Task: estimate the PET-OMat-S (machine-learned potential) result for monoclinic SnCdI$_{3}$Br (No. 8) (remark: doubtful: it includes the strain energy of another functional's geometry).
Answer: ΔE$_{mix}$ vs. C2/m CdSnBr$_{4}$ and C2/m CdSnI$_{4}$ 3.009 meV per atom